Calculated properties

Q: What does ωB97M(2)//PBE0-D3(BJ) give for the gas-phase reaction PtF → Pt + F (remark: not checked against measurements; spin-orbit coupling is treated only roughly; a ground state's spin is unsure)?
A: The BDE_298 is 302.2 kJ/mol.

Q: What does PBE0-D3(BJ) give for the gas-phase reaction Co(CO)2(NO)(py) → Co(CO)(NO)(py) + CO (py: pyridine) (remark: this method missed its lab check; the functionals disagree widely)?
A: The BDE_298 is 125.6 kJ/mol and the ΔS of reaction at T = 298 K and p = 1 bar is 159 J/(mol K).

Task: estimate the PBE0-D3(BJ) result for the gas-phase reaction TaCl5 → TaCl4 + Cl.
Answer: BDE_298 352.0 kJ/mol and ΔS of reaction at T = 298 K and p = 1 bar 149 J/(mol K)

Q: What does PBE0-D3(BJ) give for the gas-phase reaction ZnCl(NSi2H6) → ZnCl + NSi2H6 (NSi2H6: disilylamido) (remark: not checked against measurements)?
A: The BDE_298 is 360.7 kJ/mol and the ΔS of reaction at T = 298 K and p = 1 bar is 172 J/(mol K).

Q: What does ωB97M-V//PBE0-D3(BJ) give for the gas-phase reaction TiF2Cl2 → TiF2Cl + Cl?
A: The BDE_298 is 367.4 kJ/mol, the Gibbs energy change on reaction at 298 K and 1 bar is 325 kJ/mol, the Gibbs energy change on reaction at 500 K and 1 bar is 296 kJ/mol and the Gibbs energy change on reaction at 700 K and 1 bar is 268 kJ/mol.

Q: What does ωB97M(2)//PBE0-D3(BJ) give for the gas-phase reaction MnEt(CO)5 → Mn(CO)5 + Et?
A: The BDE_298 is 198.8 kJ/mol.

Task: estimate the CCSD(T)//PBE0-D3(BJ) result for the gas-phase reaction BiMe2(NiPr2) → BiMe2 + NiPr2 (remark: not checked against measurements).
Answer: BDE_298 179.1 kJ/mol

Task: estimate the CCSD(T)//PBE0-D3(BJ) result for the gas-phase reaction In(NEt2) → In + NEt2 (remark: not checked against measurements; spin-orbit coupling is treated only roughly).
Answer: BDE_298 247.9 kJ/mol

Q: What does PBE0-D3(BJ) give for the gas-phase reaction WO(NEt2)4 → WO(NEt2)3 + NEt2 (remark: not checked against measurements)?
A: The BDE_298 is 225.6 kJ/mol and the ΔS of reaction at T = 298 K and p = 1 bar is 266 J/(mol K).

Q: What does ωB97M(2)//PBE0-D3(BJ) give for the gas-phase reaction Al(NMe2) → Al + NMe2 (remark: not checked against measurements)?
A: The BDE_298 is 375.0 kJ/mol.

Q: What does CCSD(T)//PBE0-D3(BJ) give for the gas-phase reaction SbMe2(OSiMe3) → SbMe2 + OSiMe3 (remark: not checked against measurements)?
A: The BDE_298 is 369.5 kJ/mol.

Q: What does PBE0-D3(BJ) give for the gas-phase reaction Hf(NMe2)4(NMe3) → Hf(NMe2)4 + NMe3 (remark: not checked against measurements)?
A: The BDE_298 is 36.1 kJ/mol and the ΔS of reaction at T = 298 K and p = 1 bar is 186 J/(mol K).

Q: What does CCSD(T)//PBE0-D3(BJ) give for the gas-phase reaction TaEt3 → TaEt2 + Et (remark: a ground state's spin is unsure)?
A: The BDE_298 is 273.6 kJ/mol.

Q: What does ωB97M-V//PBE0-D3(BJ) give for the gas-phase reaction BiCl2(OiPr) → BiCl2 + OiPr (remark: not checked against measurements)?
A: The BDE_298 is 256.7 kJ/mol, the Gibbs energy change on reaction at 298 K and 1 bar is 202 kJ/mol, the Gibbs energy change on reaction at 500 K and 1 bar is 162 kJ/mol and the Gibbs energy change on reaction at 700 K and 1 bar is 123 kJ/mol.

Task: estimate the PBE0-D3(BJ) result for the gas-phase reaction ZnCl(acac) → Zn(acac) + Cl (acac: acetylacetonato).
Answer: BDE_298 443.1 kJ/mol and ΔS of reaction at T = 298 K and p = 1 bar 136 J/(mol K)

Q: What does r²SCAN-D4//PBE0-D3(BJ) give for the gas-phase reaction InMe3(NHMe2) → InMe3 + HNMe2 (remark: this method missed its lab check)?
A: The BDE_298 is 77.8 kJ/mol.

Q: What does ωB97M(2)//PBE0-D3(BJ) give for the gas-phase reaction Sn(nacnac)2 → Sn(nacnac) + nacnac (nacnac: N,N'-dimethyl-2,4-pentanediiminato) (remark: not checked against measurements)?
A: The BDE_298 is 307.7 kJ/mol.

Task: estimate the ωB97M-V//PBE0-D3(BJ) result for the gas-phase reaction SiF4(py) → SiF4 + pyridine (py: pyridine) (remark: not checked against measurements).
Answer: BDE_298 40.7 kJ/mol, Gibbs energy change on reaction at 298 K and 1 bar -3 kJ/mol, Gibbs energy change on reaction at 500 K and 1 bar -35 kJ/mol and Gibbs energy change on reaction at 700 K and 1 bar -66 kJ/mol

Q: What does PBE0-D3(BJ) give for the gas-phase reaction YCp2H → YCp2 + H (remark: not checked against measurements)?
A: The BDE_298 is 299.1 kJ/mol and the ΔS of reaction at T = 298 K and p = 1 bar is 106 J/(mol K).

Q: What does PBE0-D3(BJ) give for the gas-phase reaction SiH2 → SiH + H?
A: The BDE_298 is 305.2 kJ/mol and the ΔS of reaction at T = 298 K and p = 1 bar is 105 J/(mol K).

Task: estimate the PBE0-D3(BJ) result for the gas-phase reaction GeMe3(OAc) → GeMe3 + OAc (remark: not checked against measurements).
Answer: BDE_298 410.7 kJ/mol and ΔS of reaction at T = 298 K and p = 1 bar 186 J/(mol K)

Task: estimate the PBE0-D3(BJ) result for the gas-phase reaction Ti(NMe2)4(NHMe2) → Ti(NMe2)4 + HNMe2 (remark: not checked against measurements; a ligand is only loosely held).
Answer: BDE_298 22.3 kJ/mol and ΔS of reaction at T = 298 K and p = 1 bar 155 J/(mol K)

Task: estimate the ωB97M-V//PBE0-D3(BJ) result for the gas-phase reaction AlCl3(py) → AlCl3 + pyridine (py: pyridine) (remark: this method missed its lab check).
Answer: BDE_298 170.2 kJ/mol, Gibbs energy change on reaction at 298 K and 1 bar 124 kJ/mol, Gibbs energy change on reaction at 500 K and 1 bar 90 kJ/mol and Gibbs energy change on reaction at 700 K and 1 bar 57 kJ/mol

Q: What does ωB97M(2)//PBE0-D3(BJ) give for the gas-phase reaction Y(acnac)3 → Y(acnac)2 + acnac (acnac: 4-methylamino-3-penten-2-onato) (remark: not checked against measurements; the functionals disagree widely)?
A: The BDE_298 is 514.6 kJ/mol.